According to RPBE, the (001) surface of Fe6Ga2Al (C2/m) (slab: large) has a ΔE_H (RPBE) of -0.19 eV, a CH3 adsorption energy (RPBE) of 0.82 eV and a difference in adsorption energy (H minus CH3) calculated with the RPBE functional of -1.01 eV.
At the RPBE level, the ordered AgInSe0.5S1.5 (101) surface (C2) (remark: relaxed again to a volume 9% larger than its try's) shows a ΔE_H (RPBE) of 0.22 eV.